Computed values

When Ti(HI)NI* → TiNI* + HI* on N/Ti-terminated TiN(100) is calculated with rev-vdW-DF2 (remark: this method missed its lab check; the top lies below the separated reactants or products), the barrier height from the adsorbed reactant to the transition state is 0.40 eV. When gaseous SnMe3Ph (name: trimethyl(phenyl)tin) is calculated with ωB97M-V//ωB97X-D3(BJ), the cation relaxation energy (E$_{relaxed}$ − E$_{neutral}$ geometry) is -0.36 eV. We ran ωB97X-D3(BJ) on gaseous GeH3(OtBu)⁻ (doublet, anion of: (tert-butoxy)germane) (remark: the ion is at best metastable) and found that its net atomic charge of germanium in the Hirshfeld scheme is -0.03 e, its algebraically smallest Hirshfeld (stockholder) charge on one hydrogen atom bound solely to the central germanium is -0.19 e, its most positive charge from Hirshfeld population analysis for a terminal hydrogen attached to the germanium centre is -0.13 e, its Hirshfeld (stockholder) charge of the t-butoxy moiety is -0.52 e, its Hirshfeld spin density on Ge is 0.55 and its lowest Hirshfeld spin on a single terminal H at the Ge centre is 0.01. We ran r2SCAN on an O vacancy with added 2 H near the interface of amorphous Al2O3 on amorphous InGa3Zn2O8 (0.4 Å into the amorphous Al2O3 from interface 2) (remark: one site in one model; includes a wider rearrangement of the stack; a lower structure may be missing; not checked against measurements) and found that its passivation energy gain relative to 2 free H atoms (positive = bound), for charge +2 both with and without the added atoms is 4.95 eV. When the reaction CH3C(O)CHC(CH2)O* → CH2C(O)CHC(CH2)O* + H* on Mo(111) is calculated with harmonic transition-state theory on rev-vdW-DF2 (remark: this method missed its lab check on barriers), the log10 k$_{fwd}$ (s⁻¹) at 200 °C is 11.1, the log10 k$_{fwd}$ (s⁻¹) at 300 °C is 11.3, the log10 k$_{fwd}$ (s⁻¹) at 400 °C is 11.5 and the common logarithm of the rate constant of the back reaction in s⁻¹ per site, at 300 °C and unit coverages is 6.8. When the $\mathrm{Va_{O}}$–$\mathrm{Cl_{O}}$ pair in monoclinic zirconia (charge -2, spin 1/2, on the O site with 4 Zr at a mean 2.21 Å and the O site with 3 Zr at a mean 2.09 Å, about C1 symmetry, nucleus: Zr with 7 O at 2.05 to 2.40 Å, 5.65 Å from the atom with the most spin) is calculated with r2SCAN on HSE06 geometries, the ∫(ρ↑ − ρ↓) dV over the atom's Voronoi cell is -0.021 electrons. When the gas-phase dissociation SeHF → SeH + F is calculated with r2SCAN-D4//ωB97X-D3(BJ) (remark: not checked against measurements), the bond dissociation energy (BDE) at 0 K is 3.26 eV. We ran CCSD(T)//ωB97X-D3(BJ) on the gas-phase dissociative electron attachment e⁻ + RhCp(CO) → Rh(CO)⁻ + Cp (remark: not checked against measurements; some of this molecule's thresholds have a large triples correction; a ground state's spin is unsure) and found that its 0 K thermochemical threshold energy is 1.76 eV. We ran r2SCAN+rVV10 on r2SCAN geometries on an extra zinc atom in a borosilicate glass with four B to 15 Si atoms (q = 0, average of the lowest-energy sites of the cells) (remark: not checked against measurements; the glass is a bond-switching model) and found that its solution energy with respect to elemental bulk Zn is 1.32 eV and its incorporation energy relative to an isolated Zn atom is -0.37 eV. We ran PBEsol (partly with r2SCAN force constants) + T-matrix and Boltzmann transport on $\mathrm{Mn_{Si}}$ in β-silicon nitride (q = -2, S = 5/2, without phonon–carrier scattering, n$_{def}$ = 1×10²⁰ cm⁻³) (remark: the same calculation in r2SCAN missed its lab check on dopants that give free carriers; the defect's scattering is probably a little low; leaves out scattering by the defect's spin or reorientation; this method makes the pure crystal's conductivity far too high) and found that its mode-averaged phonon-defect scattering rate at 2 THz with only the interatomic force constants (IFCs) perturbed is 1.8 ns⁻¹, its mode-averaged phonon-defect scattering rate at 3 THz with only the interatomic force constants (IFCs) perturbed is 19 ns⁻¹, its mode-averaged phonon-defect scattering rate at 4 THz with only the interatomic force constants (IFCs) perturbed is 41 ns⁻¹, its mode-averaged phonon-defect scattering rate at 6 THz with only the interatomic force constants (IFCs) perturbed is 240 ns⁻¹, its mode-averaged phonon-defect scattering rate at 8 THz with only the interatomic force constants (IFCs) perturbed is 190 ns⁻¹ and its mode-averaged phonon-defect scattering rate at 12 THz with only the interatomic force constants (IFCs) perturbed is 130 ns⁻¹. When Ca$_2$InN (#63) (relaxed using the r2SCAN functional, a the shortest axis and b the longest) is calculated with r2SCAN + Boltzmann transport with a constant mean free path (remark: this method missed its lab check; so anisotropic that a polycrystal's value can lie far from the mean; numerically unsure, as it hardly conducts in one direction), the ordinary Hall coefficient R$_0$ at 295 K in a weak field parallel to a (negative for electron-like carriers) is 9.38 ×10⁻¹⁰ m³/C, the low-field Hall coefficient R$_0$ for H ∥ b at T = 295 K is 6.35 ×10⁻¹⁰ m³/C, the weak-field ordinary Hall constant at 295 K for a c-axis field (positive if hole-like) is 13.7 ×10⁻¹⁰ m³/C and the direction-averaged ordinary low-field Hall coefficient R$_H$ at 295 K (negative for electrons) is 9.82 ×10⁻¹⁰ m³/C. We ran HISS + transition-state theory with a kT/h prefactor on a near-interface Si dangling-bond defect backed by one Si and two O in SiO$_2$ on Si(001) (model 2) (0.9 Å into the amorphous SiO2 from interface 1, total charge 0, reaction: Si-H + H′2 → Si-H′ + HH′) (remark: one path at one site in one model; the same calculation in HSE06 missed its lab check) and found that its log10 k$_f$ (k$_f$ in s⁻¹, ZPE-corrected) at 125 °C is -18.3, its log10 k$_f$ (k$_f$ in s⁻¹, ZPE-corrected) at 400 °C is -5.3, its log10 of the backward rate constant in s⁻¹, including ZPE correction, at 125 °C is -19.8 and its log10 of the backward rate constant in s⁻¹, including ZPE correction, at 400 °C is -6.2.